With TASK, we obtain for Cu2BrI [P42cm] (remark: doubtful) a m_e* of 0.53 m₀. Calculations on NaTbO₂ (sodium terbium oxide) [I4₁/amd] (ε_biax = +1% in the (001) plane, all other strains zero) with DFT-HSE06 yield a calculated energy gap of 4.58 eV. With DFT-PBEsol, we obtain for intermetallic TiPd [P4/nmm] a ρ_0 × λ (∥ c) of 16.07 10⁻¹⁶ Ω m². With MACE-MPA-0 (machine-learned potential), we obtain for BaCuAlSi₂ (barium copper aluminum silicide) [I4̄m2] a C44 of 55.29 GPa, a Hill-averaged Poisson ratio of 0.223, a longitudinal wave speed c_L in a polycrystal of 4.933 km s⁻¹, a transverse elastic wave velocity in the polycrystal of 2.944 km s⁻¹ and a θ_D from elastic constants of 356.5 K. Calculations on TaPdTe₃S [Cm] (same cell size and shape as PtPdTe₃S) with HSE06+D3(BJ) yield a calculated energy gap of 0.00 eV. With DFT-PBEsol, we obtain for kesterite-type copper zinc tin sulphide (ε_[001] = -3%, uniaxial) a frequency of the lowest Γ-point optical mode (negative values denote imaginary frequencies) of 74.34 cm-1. Calculations on CdZn₃S₂Te₂ [R3m] with PET-OMat-S (machine-learned potential) (remark: without LO-TO splitting) yield a highest optical phonon frequency at Γ of 306 cm-1. Calculations on Cu2SnBr6 [R-3] (at 4 GPa) with vdW-DF2 (remark: without LO-TO splitting) yield a highest optical phonon frequency at Γ of 201 cm-1. With EAM (force field), we obtain for Ta4W [R-3m] (-4.5% uniaxial strain along [11-20]) (remark: without LO-TO splitting) a highest optical phonon frequency at Γ of 170 cm-1. Calculations on ZnTaN₂ (zinc tantalum nitride) [I4₁/amd] with PET-MAD-S 1.6 (machine-learned potential) yield an E_form of -0.72 eV/atom. With DFT-r2SCAN, we obtain for intermetallic RhCu₂Al₃ [P3̄m1] a volume of 13.0 Å³ per atom. Calculations on Pb₃Sn₂SeTe₄ [R3̄m] (-0.8% isotropic strain within the (112̄0) plane) with DFT-PBEsol (remark: without LO-TO splitting) yield a highest optical phonon frequency at Γ of 138 cm-1.